Calculated properties

The reaction O-H* + TaCl5 → O-TaCl4* + HCl at a full inhibitor layer of (dimethylamino)trimethylsilane (bound by SiMe3(NMe2) + H* → SiC3H9* + C2H7N; 2.8 per nm²), less one molecule per cell, on amorphous SiO2 surface with an OH density of 4.1 nm⁻² (supercell area of 1.45 nm²) was studied in ωB97M-V//r2SCAN+rVV10 (remark: not checked against measurements; one patch of a glass that a learned potential made; the slab has a lower form), where its transition-state energy relative to the separated reactants equals -0.03 eV, its Ea from the adsorbed state equals 0.94 eV, its ΔETS = ETS(with inhibitor) − ETS(without inhibitor), best site on each surface equals 0.47 eV, its ΔE_rxn (separated reactants → adsorbed products) equals -0.58 eV and its ΔE, separated reactants → separated products equals -0.21 eV.